DFT results

1. RbSn2B7N7(PF6)F4 (Pc): HSE06 magnetization M 0.00 Bohr magnetons per atom
2. RaZrO3 (Pm-3m): HSE06 calculated energy gap 4.69 eV